With HSE06, we obtain for neutral Cu on the Al site in Al₃Cu₄ (R3̄) (supercell of 28 atoms, under aluminum-rich conditions) (remark: doubtful: it includes the strain energy of another functional's geometry) a ΔE_f of 0.1 eV.
With r²SCAN+rVV10, we obtain for neutral Al on the Ti site in Al₂NiTi (P3m1) (36-atom cell, μ_i = μ_i(pure element)) a ΔE_f of -0.5 eV.
With HSE06, we obtain for a neutral Cr monovacancy in inverse trirutile WCr₂O₆ (36-atom cell, μ_i = μ_i(pure element)) (remark: not the ground state; doubtful: it includes the strain energy of another functional's geometry) a ΔE_f of 8.9 eV.
Calculations on a neutral Ir vacancy in Sr2Ir2O7 (Fd-3m) (44-atom cell, from the pure elements) with SOGGA11 (remark: doubtful: it includes the strain energy of another functional's geometry) yield a ΔE_f of 3.7 eV.
With HSE06, we obtain for a neutral O interstitial in BaVO2H (P4/mmm) (30-atom cell, from the pure elements) (remark: doubtful: it includes the strain energy of another functional's geometry) a ΔE_f of -2.7 eV.
With PET-OMat-S (machine-learned potential), we obtain for neutral B in an interstitial position in PtRh₂Zr₅ (Fmmm) (32-atom cell, μ_i = μ_i(pure element)) a ΔE_f of -0.1 eV.
Calculations on neutral Mg on the As site (6-fold site) in Ru₆MgAs₄ (P6̄m2) (33-atom cell, μ_i = μ_i(pure element)) with HSE06 (remark: doubtful: it includes the strain energy of another functional's geometry) yield a ΔE_f of 3.1 eV.
With HSE06, we obtain for a neutral Sb-on-Al antisite (next to 4 P) in In3Al2P3Sb2 (Cm) (30-atom cell, from the pure elements) (remark: doubtful: it includes the strain energy of another functional's geometry) a ΔE_f of 1.9 eV.
Calculations on a neutral N interstitial in InGa6AlN8 (P3m1) (48-atom cell, from the pure elements) with MACE-MPA-0 (machine-learned potential) yield a ΔE_f of 3.2 eV.
Calculations on neutral Al on the Sc site (site 2 of 2) in AlSc₄YN₆ (P2/m) (24-atom cell, μ_i = μ_i(pure element)) with LDA (remark: doubtful: it includes the strain energy of another functional's geometry) yield a ΔE_f of 2.4 eV.
With rSCAN, we obtain for a neutral Ir monovacancy (site 2 of 5) in Ir₅Cr (Amm2) (supercell of 36 atoms, under chromium-rich conditions) (remark: doubtful: it includes the strain energy of another functional's geometry) a ΔE_f of 1.6 eV.
Calculations on a neutral O monovacancy (site 1 of 4) in HfGe₃O₈ (P2/m) (48-atom cell, μ_i = μ_i(pure element)) with r²SCAN yield a ΔE_f of 5.1 eV.